DFT results

| formula | system | method | remark | result |
|---|---|---|---|---|
| amorphous InGaZnO4 of low density (5.53 g/cm³) | O atom (bonded to 1 In, 1 Ga and 2 Zn; to 1 In, 1 Ga and 1 Zn without the defect; 2.58 Å from the defect) at an O vacancy (charge 0; the missing O was bonded to 1 In, 1 Ga and 1 Zn; nearest metals Ga at 1.6 Å, In at 1.8 Å, Zn at 1.9 Å, Zn at 3.1 Å and Zn at 3.1 Å) | HSE06 on r2SCAN geometries | such values missed their lab check; a learned potential made the glass; includes a lasting rearrangement of the glass | ¹⁷O C_Q 6.54 MHz |
| amorphous Ga<sub>2</sub>O<sub>3</sub> | O atom (bonded to 3 Ga; 3.71 Å from the defect) at interstitial H (charge -1; as a hydroxyl; nearest metals Ga at 2.5 Å, Ga at 2.5 Å, Ga at 2.6 Å, Ga at 2.7 Å and Ga at 2.7 Å) | DFT (r2SCAN) | such values missed their lab check; a learned potential made the glass; metals trap two of the electrons, and in HSE06 such forms are almost never as stable as charge +1; includes a lasting rearrangement of the glass | ¹⁷O C_Q 6.19 MHz; η<sub>Q</sub> 0.45 |
| amorphous In-Ga oxide (In:Ga = 3:1) | O atom (bonded to 2 In and 1 Ga at 1.92 to 2.14 Å), defect-free, quenched sample 4 | HSE06 on r2SCAN geometries | such values missed their lab check; a learned potential made the glass | ¹⁷O C_Q 5.86 MHz |
| amorphous In-Zn oxide (In:Zn = 2:1) | O atom (bonded to 3 In and 1 Zn at 2.09 to 2.21 Å), defect-free, quenched sample 2 | HSE06 on r2SCAN geometries | such values missed their lab check; a learned potential made the glass; the sign means little, as η is near 1 | ¹⁷O C_Q 2.45 MHz |
| amorphous oxide with a metal composition of In:Ga:Zn = 3:1:1 | O atom (bonded to 3 In; 2.64 Å from the defect) at an O vacancy holding two H (charge 0; as two H on metals; the missing O was bonded to 3 In; nearest metals In at 2.0 Å, In at 2.2 Å, In at 2.5 Å, Zn at 2.6 Å and In at 3.6 Å) | HSE06 on r2SCAN geometries | such values missed their lab check; a learned potential made the glass | ¹⁷O C_Q 5.43 MHz |
| amorphous Ga-Zn oxide (Ga:Zn = 2:1) | O atom (bonded to 2 Ga and 1 Zn at 1.83 to 1.99 Å) (the higher in coupling of 2 such), defect-free, quenched sample 1 | r2SCAN with semicore states | such values missed their lab check; a learned potential made the glass; the sign means little, as η is near 1 | ¹⁷O C_Q 4.53 MHz |
| amorphous ternary oxide containing gallium and zinc in a mole ratio of 5 to 1 | O atom (bonded to 3 Ga; 3.68 Å from the defect) at interstitial H (charge -1; as H on metal; nearest metals Ga at 1.5 Å, Ga at 1.8 Å, Ga at 3.0 Å, Ga at 3.1 Å and Ga at 3.2 Å) | HSE06 on r2SCAN geometries | such values missed their lab check; a learned potential made the glass; usually not the lowest form at this charge | ¹⁷O C_Q 6.30 MHz |
| amorphous oxide with a metal composition of In:Ga:Zn = 4:2:3 | O atom (bonded to 1 In and 3 Zn; 3.72 Å from the defect) at an O vacancy holding one H (charge +1; as H on metal; the missing O was bonded to 1 In, 1 Ga and 1 Zn; nearest metals Ga at 1.9 Å, Zn at 2.3 Å, In at 2.6 Å, Zn at 3.0 Å and In at 3.5 Å) | LAK on r2SCAN geometries | such values missed their lab check; a learned potential made the glass; the sign means little, as η is near 1 | ¹⁷O C_Q -2.07 MHz |
| amorphous oxide with a metal composition of In:Ga:Zn = 1:1:2 | O atom (bonded to 1 Ga and 2 Zn at 1.84 to 1.93 Å) (the higher in coupling of 2 such), defect-free, quenched sample 5 | HSE06 on r2SCAN geometries | such values missed their lab check; a learned potential made the glass | ¹⁷O C_Q 4.56 MHz |
| amorphous oxide with a metal composition of In:Ga:Zn = 2:1:2 | O atom (bonded to 2 In and 2 Zn; to 2 In and 1 Zn without the defect; 2.98 Å from the defect) at an O vacancy holding one H (charge -1; as H on metal; the missing O was bonded to 1 In, 1 Ga and 2 Zn; nearest metals Ga at 1.5 Å, In at 1.9 Å, Zn at 2.2 Å, In at 3.0 Å and In at 3.6 Å) | HSE06 on r2SCAN geometries | such values missed their lab check; a learned potential made the glass; metals trap two of the electrons, and in HSE06 such forms are almost never as stable as charge +1 | ¹⁷O C_Q -2.74 MHz |
| amorphous ternary oxide containing gallium and zinc in a mole ratio of 1 to 2 | O atom (bonded to 1 Ga and 3 Zn; 3.47 Å from the defect) at interstitial H (charge -1; as a hydroxyl; nearest metals Ga at 2.4 Å, Zn at 2.5 Å, Zn at 2.5 Å, Zn at 2.6 Å and Zn at 3.0 Å) | LAK on r2SCAN geometries | such values missed their lab check; a learned potential made the glass; it may ionize in a larger cell; metals trap two of the electrons, and in HSE06 such forms are almost never as stable as charge +1 | ¹⁷O C_Q -2.51 MHz |
| amorphous oxide with a metal composition of In:Ga:Zn = 2:1:1 | O atom (bonded to 2 In and 1 Zn; 2.87 Å from the defect) at an O vacancy holding two H (charge 0; as two H on metals; the missing O was bonded to 3 In and 1 Zn; nearest metals In at 2.0 Å, In at 2.2 Å, In at 2.3 Å, Zn at 3.1 Å and Ga at 3.6 Å) | HSE06 on r2SCAN geometries | such values missed their lab check; a learned potential made the glass | ¹⁷O C_Q 3.08 MHz |
| amorphous oxide with a metal composition of In:Ga:Zn = 1:4:1 | O atom (bonded to 2 In and 1 Zn; to 2 In, 1 Ga and 1 Zn without the defect; 3.93 Å from the defect) at an O vacancy holding one H (charge -1; as H on metal; the missing O was bonded to 3 Ga; nearest metals Ga at 1.8 Å, Ga at 2.0 Å, Ga at 2.3 Å, In at 2.8 Å and Ga at 2.9 Å) | HSE06 on r2SCAN geometries | such values missed their lab check; a learned potential made the glass; metals trap two of the electrons, and in HSE06 such forms are almost never as stable as charge +1; includes a lasting rearrangement of the glass | ¹⁷O C_Q 5.23 MHz |
| amorphous In-Ga-Zn oxide (In:Ga:Zn = 10:1:1) | O atom (bonded to 3 In and 1 Zn; 3.14 Å from the defect) at an O vacancy (charge 0; the missing O was bonded to 4 In; nearest metals In at 2.0 Å, In at 2.0 Å, In at 2.5 Å, In at 3.0 Å and Zn at 3.4 Å) | DFT (r2SCAN) | such values missed their lab check; a learned potential made the glass; it may ionize in a larger cell | ¹⁷O C_Q 2.11 MHz; η<sub>Q</sub> 0.42 |
| amorphous oxide with a metal composition of In:Ga:Zn = 2:1:3 | O atom (bonded to 1 Ga and 2 Zn; 3.12 Å from the defect) at an O vacancy (charge 0; the missing O was bonded to 2 In, 1 Ga and 1 Zn; nearest metals In at 1.9 Å, In at 2.2 Å, Ga at 2.4 Å, Zn at 3.0 Å and Zn at 3.4 Å) | LAK on r2SCAN geometries | such values missed their lab check; a learned potential made the glass; includes a lasting rearrangement of the glass | ¹⁷O C_Q 2.87 MHz |
| amorphous In<sub>2</sub>O<sub>3</sub> | O atom (bonded to 3 In at 2.07 to 2.12 Å), defect-free, quenched sample 1 | DFT (r2SCAN) | such values missed their lab check; a learned potential made the glass | ¹⁷O C_Q 5.55 MHz; η<sub>Q</sub> 0.41 |